DFT-PBEsol gives tetragonal (P42/nmc) ZrO2 with La on 6.25% of the cation sites and compensating vacancies on 1.56% of the O sites (clamped to the polar phase's (111) plane at -1% biaxial strain, in its own lowest orientation, one quasi-random Zr30La2O63 cell) (remark: not checked against measurements) an ε∞ (mean) of 5.51.
ωB97M-V/C-PCM//B3LYP-D4 gives the aqueous oxidation of the Ge-Ge bond of GeH(GeH3)2-GeH3 (a cluster model of germanium) by HO2⁻ (3 further explicit waters, etchant at 1 mol/L, one-step oxidation) (remark: this method missed its lab check; ωB97M-V's barriers for Ge and SiGe are far above those from measured etch rates) a ΔG‡(25 °C, largest rise from reactants or any earlier minimum) of 110.3 kJ/mol and a common logarithm of the transition-state theory (TST) rate per bond per second in 1 molar etchant at 25 °C of -6.5.
optB88-vdW//rev-vdW-DF2 predicts that an adlayer of CH3O on Al/Co-terminated CoAl(110) (0.91 nm² cell) (remark: not checked against measurements; the surface itself rearranges) has a ΔEf per adsorbate at θ = 9.9 nm⁻² (ref. CH₄(g), H₂O(g), H₂(g)) of 0.23 eV and a ΔEf per adsorbate at θ = 11.0 nm⁻² (ref. CH₄(g), H₂O(g), H₂(g)) of 0.38 eV.
r²SCAN ΔSCF on r²SCAN+rVV10 geometries gives an F atom (bonded to Ta, and to Ru of the surface) of intact adsorbed TaF5 on (2×2)-O/Ru(0001) (0.25 ML, hcp hollow) (areal coverage of 0.99 per square nanometer) (remark: not checked against measurements) a F 1s XPS chemical shift from F in the 1.88 Å F–Ta bond of gas-phase TaF₅ (work function of the adsorbate-free surface added) of -2.78 eV, an initial-state part of the F 1s shift (relative to F bonded to Ta in gaseous TaF5, 1.88 Å from its heavy neighbour, after adding the adsorbate-free surface's work function) of -0.11 eV and a final-state (screening) part of the F 1s shift (relative to F bonded to Ta in gaseous TaF5, 1.88 Å from its heavy neighbour, after adding the adsorbate-free surface's work function) of -2.67 eV.